Simulation summary

wurtzite GaN (space group P6₃mc), F_{N}-Mn_{Ga} pair, charge +2, spin 2, about Cs symmetry, nucleus: Ga with 4 N at 1.93 to 1.98 Å, 3.13 Å from the atom with the most spin, mean of 2 alike by DFT-HSE06 (remark: the isotropic part lacks core polarization) => principal ⁶⁹Ga hyperfine value (smallest in size) 8.33 MHz, principal ⁶⁹Ga hyperfine value (middle in size) 8.74 MHz, principal ⁶⁹Ga hyperfine value (largest in size) 10.5 MHz
zinc-blende GaAs (space group F-43m), As on Ga's site next to interstitial H, charge 0, spin 1/2, about C3v symmetry, nucleus: Ga with 4 As at 2.44 to 2.45 Å, 2.45 Å from the atom with the most spin, mean of 6 alike by DFT-HSE06 (remark: this charge is never the stable one; rough, as it's sensitive to the k-mesh; the isotropic part lacks core polarization) => principal ⁶⁹Ga hyperfine value (smallest in size) -12.4 MHz, principal ⁶⁹Ga hyperfine value (middle in size) -13.6 MHz, principal ⁶⁹Ga hyperfine value (largest in size) -14.7 MHz
beta-Ga₂O₃, point defect Te_{O}, charge +1, spin 1/2, on the O site with 3 Ga at a mean 1.91 Å, about Cs symmetry, nucleus: Ga with 4 O at 1.82 to 1.89 Å, 3.12 Å from the atom with the most spin, mean of 2 alike by DFT-HSE06 (remark: this charge is never the stable one; the isotropic part lacks core polarization) => principal ⁶⁹Ga hyperfine value (smallest in size) -26.3 MHz, principal ⁶⁹Ga hyperfine value (middle in size) -28.9 MHz, principal ⁶⁹Ga hyperfine value (largest in size) -29.6 MHz
zinc-blende GaP (space group F-43m), Zr on Ga's site, charge -1, spin 1, about Td symmetry, nucleus: Ga with 4 P at 2.35 to 2.36 Å, 7.72 Å from the atom with the most spin, mean of 12 alike by DFT-HSE06 (remark: the isotropic part lacks core polarization) => principal ⁶⁹Ga hyperfine value (smallest in size) 4.66 MHz, principal ⁶⁹Ga hyperfine value (middle in size) 4.69 MHz, principal ⁶⁹Ga hyperfine value (largest in size) 5.20 MHz